DFT results

formula	symmetry	theory	near-Fermi-level density of states (DOS, window half-width ≈ 0.4 eV) [states/eV per atom]
As2PI	P3m1	DFT-LDA	0.395